{"compound": "CdSb2", "space_group": "Pna21", "system": "(100) surface, 22.7 Å film", "method": "r²SCAN", "calculated band gap Eg [eV]": 1.03}